DFT results

Calculations on the etch step (*O)3Si(CF3) + HF(g) + H2O(g) → (*O)3SiF + CHF3(g) + H2O(g) (HF replacing CF3, with H2O as the proton's relay) on α-cristobalite SiO2(101) slab terminated by 4.9 single Si–OH groups per nm² of surface (in-plane cell area of 1.63 nm²) with r2SCAN+rVV10 yield a highest occupied orbital energy of the initial slab on the absolute vacuum scale of -8.40 eV, an E_LUMO (slab, before reaction, vs. vacuum) of -1.66 eV, a slab HOMO energy vs. vacuum after reaction, with any gas-phase product removed of -8.21 eV and a slab LUMO energy vs. vacuum after reaction, with any gas-phase product removed of -1.53 eV.
Calculations on the etch step (*N)SiF3 + SF4(g) → *N(SF3) + SiF4(g) (SF4 breaking the last Si-N back bond; once the site has reacted with 2 HF; the site also has a dative bond) on β-Si3N4(0001) slab capped with 6.0 NH2/nm² and 6.0 NH/nm² (in-plane cell area of 1.50 nm²) with r2SCAN+rVV10 (remark: the reference surface relaxed to a lower form) yield a highest occupied orbital energy of the initial slab on the absolute vacuum scale of -4.98 eV and an E_LUMO (slab, before reaction, vs. vacuum) of -0.92 eV.
With r2SCAN+rVV10, we obtain for the etch step (*Si)2(*SiCl)SiCl → the surface without it + SiCl2(g) (SiCl2 leaving, with its neighbour's Cl; doped with P; P in place of a subsurface Si, two bonds from the site) on (100) silicon with a 2×1 dimer reconstruction and every dimer atom singly Cl-terminated (in-plane cell area of 1.18 nm²) (remark: for the first to leave a perfect terrace; for very heavy doping, and the dopant's effect is uncertain by about 0.1 eV; its k-points omit Γ, so the gap may be too wide) a slab HOMO energy vs. vacuum after reaction, with any gas-phase product removed of -5.59 eV and a slab LUMO energy vs. vacuum after reaction, with any gas-phase product removed of -5.08 eV.
With r2SCAN+rVV10, we obtain for the reaction OH* + HCOOH → O2CH* + H2O (surface group's replacement) on OH-covered a-InGaZnO4 with 6.9 OH sites per nm² (simulation cell of area 1.16 nm²) (remark: one patch of a glass that a learned potential made) a top of the slab's occupied states referenced to vacuum before the step of -5.86 eV, a pre-reaction slab LUMO (vs. vacuum) of -3.99 eV, a slab HOMO energy vs. vacuum after reaction (any gas-phase product removed) of -5.68 eV and an energy of the slab's lowest unoccupied state relative to the vacuum level after reaction and removal of any gas-phase product of -3.86 eV.
Calculations on the etch step (*Ge)2GeH2 → the surface without it + GeH2(g) (GeH2 leaving; once the site has reacted with 1 H2) on (111)-oriented germanium in which every top surface atom carries one H atom (in-plane cell area of 1.25 nm²) with r2SCAN+rVV10 (remark: includes the relief of any strain from the step before; its k-points omit Γ, so the gap may be too wide) yield a slab HOMO energy vs. vacuum after reaction, with any gas-phase product removed of -4.77 eV and a slab LUMO energy vs. vacuum after reaction, with any gas-phase product removed of -4.37 eV.
With r2SCAN+rVV10, we obtain for the etch step *AsH2 + *AsH → *As + AsH3(g) (AsH3 forming from AsH2 and a neighbouring AsH; once the site has reacted with 3 HBr) on clean GaAs(110) (in-plane cell area of 1.35 nm²) (remark: its k-points omit Γ, so the gap may be too wide; the product's form varies between like surfaces) a slab HOMO energy vs. vacuum after reaction, with any gas-phase product removed of -6.06 eV and a slab LUMO energy vs. vacuum after reaction, with any gas-phase product removed of -4.46 eV.
Calculations on the etch step ClF3(g) → ClF (near the surface, with no covalent bond to it) + F (on 1 As) + F (on 1 In) (ClF3 breaking its Cl-F bond) on clean In0.5Ga0.5As(110) (in-plane cell area of 1.46 nm²) with r2SCAN+rVV10 (remark: its k-points omit Γ, so the gap may be too wide; the alloy is an ordered stand-in) yield a highest occupied orbital energy of the initial slab on the absolute vacuum scale of -5.39 eV and an E_LUMO (slab, before reaction, vs. vacuum) of -3.75 eV.
Calculations on the reaction O-H* + Si2H6 → O-SiH3* + SiH4 (first ligand exchange) on hydroxylated m-HfO2(-111) slab carrying 2.3 terminal OH and 2.3 bridging OH groups per square nanometre (simulation cell of area 1.31 nm²) with r2SCAN+rVV10 yield a top of the slab's occupied states referenced to vacuum before the step of -7.02 eV, a pre-reaction slab LUMO (vs. vacuum) of -2.18 eV, a slab HOMO energy vs. vacuum after reaction (any gas-phase product removed) of -7.12 eV and an energy of the slab's lowest unoccupied state relative to the vacuum level after reaction and removal of any gas-phase product of -2.30 eV.